First-principles data

ZnCd3Se4 (P-4m2)
functional: PET-MAD-S 1.6 (machine-learned potential)
modulus of rigidity (Hill average): 18.75 GPa
Hill-averaged Young's modulus: 50.10 GPa
elastic stiffness coefficient c11: 79.62 GPa
elastic stiffness coefficient c12: 27.90 GPa
elastic stiffness coefficient c13: 43.84 GPa
elastic stiffness coefficient c33: 68.82 GPa

CuPdSrGe2 (I-4m2)
functional: PET-OMAD-S (machine-learned potential)
modulus of rigidity (Hill average): 36.52 GPa
Hill-averaged Young's modulus: 95.10 GPa
elastic stiffness coefficient c11: 140.2 GPa
elastic stiffness coefficient c12: 32.59 GPa
elastic stiffness coefficient c13: 62.51 GPa
elastic stiffness coefficient c33: 126.9 GPa

Mo2TiSi2C5 (R3m)
functional: PET-OMAD-S (machine-learned potential)
modulus of rigidity (Hill average): 42.76 GPa
Hill-averaged Young's modulus: 120.0 GPa
elastic stiffness coefficient c11: 305.8 GPa
elastic stiffness coefficient c12: 135.9 GPa
elastic stiffness coefficient c13: 150.1 GPa
elastic stiffness coefficient c33: 394.1 GPa

As4S5 (P21)
functional: PET-OMAD-S+D3(BJ) (machine-learned potential)
modulus of rigidity (Hill average): 13.60 GPa
Hill-averaged Young's modulus: 33.31 GPa
Hill-averaged Poisson ratio: 0.225